Calculated properties

| formula | system | functional | remark | result |
|---|---|---|---|---|
| gaseous Bi(SiH3)3 | name: tris(silyl)bismuth | ωB97M-V//ωB97X-D3(BJ) | not checked against measurements | vertical ionization energy 8.69 eV; adiabatic ionization energy 7.80 eV; adiabatic electron affinity 0.37 eV; anion vertical detachment energy 1.45 eV |
| gaseous Ir(SiH3) | name: (silyl)iridium | r2SCAN-D4//ωB97X-D3(BJ) | not checked against measurements | vertical ionization energy 8.61 eV; adiabatic ionization energy (the cation is rearranged) 7.10 eV; vertical electron affinity 1.74 eV; adiabatic electron affinity 1.91 eV; anion vertical detachment energy 1.98 eV |
| gaseous SiHF | name: fluorosilylene | PBE0-D3(BJ)//ωB97X-D3(BJ) | - | vertical ionization energy 9.57 eV; adiabatic ionization energy 9.32 eV |
| gaseous PO2 | name: phosphorus dioxide | B2GP-PLYP-D3(BJ)//ωB97X-D3(BJ) | not checked against measurements | vertical ionization energy 11.49 eV; adiabatic ionization energy 10.73 eV; vertical electron affinity 2.95 eV; adiabatic electron affinity 3.31 eV; anion vertical detachment energy 3.57 eV |
| gaseous Ta(SH)3 | name: tris(sulfanyl)tantalum | B2GP-PLYP-D3(BJ)//ωB97X-D3(BJ) | not checked against measurements; a ground state's spin is unsure; the neutral has a lower form | vertical ionization energy 7.75 eV; adiabatic ionization energy 7.02 eV; vertical electron affinity 1.04 eV; adiabatic electron affinity (the anion is rearranged) 3.37 eV |
| gaseous SeH(NH2) | name: amidohydridoselenium | B2GP-PLYP-D3(BJ)//ωB97X-D3(BJ) | not checked against measurements | vertical ionization energy 9.27 eV; adiabatic ionization energy 8.34 eV; adiabatic electron affinity (the anion is in loosely held pieces) 0.16 eV; anion vertical detachment energy (the anion is in loosely held pieces) 2.46 eV |
| gaseous W(CO)2 | name: dicarbonyltungsten | PBE0-D3(BJ)//ωB97X-D3(BJ) | not checked against measurements | vertical ionization energy 7.59 eV; vertical electron affinity 1.55 eV; adiabatic electron affinity 1.60 eV; anion vertical detachment energy 1.63 eV |
| gaseous SnMe3(CH2SiMe3) | name: trimethyl(trimethylsilylmethyl)tin | r2SCAN-D4//ωB97X-D3(BJ) | not checked against measurements | vertical ionization energy 8.56 eV; adiabatic ionization energy 7.94 eV |
| gaseous TaF3(OH) | name: trifluoro(hydroxo)tantalum | CCSD(T)//ωB97X-D3(BJ) | not checked against measurements | vertical ionization energy 8.41 eV; adiabatic ionization energy 6.98 eV; vertical electron affinity 0.87 eV; adiabatic electron affinity 1.66 eV; anion vertical detachment energy 2.26 eV |
| gaseous ZnEt(NiPr2) | name: (diisopropylamido)(ethyl)zinc | r2SCAN-D4//ωB97X-D3(BJ) | not checked against measurements | vertical ionization energy 7.01 eV; adiabatic ionization energy 6.79 eV |
| gaseous TaH2F | name: fluorodihydridotantalum | ωB97M-V//ωB97X-D3(BJ) | not checked against measurements | vertical ionization energy 8.20 eV; adiabatic ionization energy 7.89 eV; vertical electron affinity 0.52 eV |
| gaseous GaBr3(C2H4) | name: tribromo(ethylene)gallium | CCSD(T)//ωB97X-D3(BJ) | not checked against measurements | vertical ionization energy 10.40 eV; adiabatic ionization energy 9.72 eV; vertical electron affinity -0.01 eV; adiabatic electron affinity 2.11 eV; anion vertical detachment energy 3.35 eV |